First-principles data

crystal & case & method & remark & result \\
\hline
amorphous indium zinc oxide with an atomic In:Zn ratio of 1:3 & Zn atom (bonded to 3 O; to 4 O without the defect; 2.78 Å from the defect) at an O vacancy (charge 0; the missing O was bonded to 1 In and 3 Zn; nearest metals Zn at 1.8 Å, Zn at 1.9 Å, In at 2.2 Å, Zn at 2.8 Å and Zn at 3.4 Å) & LAK on r²SCAN geometries & such values missed their lab check; a learned potential made the glass & quadrupole coupling C_Q of ⁶⁷Zn 54.6 MHz \\
amorphous gallium zinc oxide with an atomic Ga:Zn ratio of 1:2 & Zn atom (bonded to 3 O; to 4 O without the defect; 2.05 Å from the defect) at an O vacancy with one H 2.6 Å away (charge -1; as H on metal; the missing O was bonded to 4 Zn; the metals nearest to the vacant site are Zn at 1.5 Å, Zn at 1.6 Å, Zn at 1.8 Å, Zn at 2.1 Å and Zn at 3.5 Å) & HSE06 on r²SCAN geometries & such values missed their lab check; a learned potential made the glass; metals trap two of the electrons, and in HSE06 such forms are almost never as stable as charge +1 & quadrupole coupling C_Q of ⁶⁷Zn 34.6 MHz \\
amorphous indium zinc oxide with an atomic In:Zn ratio of 1:5 & Zn atom (bonded to 4 O; 3.52 Å from the defect) at an O vacancy holding two H (charge +2; as one H on metal and a hydroxyl; the missing O was bonded to 4 Zn; nearest metals Zn at 1.9 Å, Zn at 2.0 Å, Zn at 2.2 Å, Zn at 2.4 Å and Zn at 2.7 Å) & DFT (r2SCAN) & such values missed their lab check; a learned potential made the glass & quadrupole coupling C_Q of ⁶⁷Zn 17.6 MHz; field-gradient asymmetry η 0.48 \\
amorphous gallium zinc oxide with an atomic Ga:Zn ratio of 1:1 & Zn atom (bonded to 5 O; 3.83 Å from the defect) at an O vacancy holding one H (charge +1; as H on metal; the missing O was bonded to 2 Ga and 1 Zn; nearest metals Ga at 1.8 Å, Zn at 2.1 Å, Ga at 2.8 Å, Zn at 2.9 Å and Ga at 3.2 Å) & DFT (r2SCAN) & such values missed their lab check; a learned potential made the glass; the sign means little, as η is near 1 & quadrupole coupling C_Q of ⁶⁷Zn -19.4 MHz; field-gradient asymmetry η 0.91 \\